DFT results

MgAgAs-type TiPtGe, [001] axis strained uniaxially by -1% by r2SCAN (remark: without LO-TO splitting) -> highest optical phonon frequency at Γ 254 cm^-1
V4GaSnC2 in P-6m2 by PET-MAD-S 1.6 (machine-learned potential) (remark: without LO-TO splitting) -> highest optical phonon frequency at Γ 658 cm^-1
Sr2ZnO2Br2 in C2/m, +0.5% (100) biaxial strain by r2SCAN (remark: without LO-TO splitting) -> highest optical phonon frequency at Γ 697 cm^-1
ScAlWO6 in P-31c by MACE-MPA-0 (machine-learned potential) (remark: without LO-TO splitting) -> highest optical phonon frequency at Γ 786 cm^-1
CaNiAlSi2 in I-4m2, same cell size and shape as CaPdAlSi2 by HSE06 (remark: without LO-TO splitting) -> highest optical phonon frequency at Γ 391 cm^-1
Ba2Cu in P-3m1 by r2SCAN (remark: without LO-TO splitting) -> highest optical phonon frequency at Γ 108 cm^-1
CsLiTeO4 in F-43m by r²SCAN+D4 (remark: without LO-TO splitting) -> highest optical phonon frequency at Γ 867 cm^-1
H5NBr2 in Imm2 by r²SCAN+D3(BJ) (remark: without LO-TO splitting) -> highest optical phonon frequency at Γ 3289 cm^-1
orthorhombic CsPbBr3, [010] axis strained uniaxially by +0.8% by r2SCAN (remark: without LO-TO splitting) -> highest optical phonon frequency at Γ 148 cm^-1
KNaSe in P4/nmm by GAM (remark: without LO-TO splitting) -> highest optical phonon frequency at Γ 191 cm^-1
Ga2Al3P4As in Imm2 by PET-OMAD-S (machine-learned potential) (remark: without LO-TO splitting) -> highest optical phonon frequency at Γ 453 cm^-1
VGe2 in I4/mmm, +5.4% [001]/[110] shear strain by PBEsol (remark: without LO-TO splitting) -> highest optical phonon frequency at Γ 262 cm^-1
Mg3MoN4 in Pmn21 by HSE06 (remark: without LO-TO splitting) -> highest optical phonon frequency at Γ 910 cm^-1
AlBAs2 in P-4m2, +1.5% (001) biaxial strain by PBEsol (remark: without LO-TO splitting) -> highest optical phonon frequency at Γ 607 cm^-1
AlBr2 in C2/m by PBEsol+D4 (remark: doubtful: it relaxed to a cell whose proportions differ from the given one's by over 8%; without LO-TO splitting) -> highest optical phonon frequency at Γ 462 cm^-1
HgZn5S4Te2 in Cm by PBEsol (remark: without LO-TO splitting) -> highest optical phonon frequency at Γ 311 cm^-1
KPN2 in Fd-3m by r2SCAN (remark: without LO-TO splitting) -> highest optical phonon frequency at Γ 1342 cm^-1
Al2B3P4N in R3m by PET-OMAD-S (machine-learned potential) (remark: without LO-TO splitting) -> highest optical phonon frequency at Γ 958 cm^-1
CsLiS in P4/nmm by PET-OMAD-S (machine-learned potential) (remark: without LO-TO splitting) -> highest optical phonon frequency at Γ 372 cm^-1
MgZrN2 in I41/amd by PBEsol (remark: without LO-TO splitting) -> highest optical phonon frequency at Γ 543 cm^-1
AgCuAl2Se4 in I-4 by rev-vdW-DF2 (remark: without LO-TO splitting) -> highest optical phonon frequency at Γ 351 cm^-1
NaBi2TaO6 in R3, -1.5% (10-10) biaxial strain by r2SCAN (remark: without LO-TO splitting) -> highest optical phonon frequency at Γ 734 cm^-1
Mg2Hf2AsP3 in Pm by PBEsol (remark: without LO-TO splitting) -> highest optical phonon frequency at Γ 327 cm^-1
MgPbBeSnTe4 in P2/m by r2SCAN (remark: without LO-TO splitting) -> highest optical phonon frequency at Γ 212 cm^-1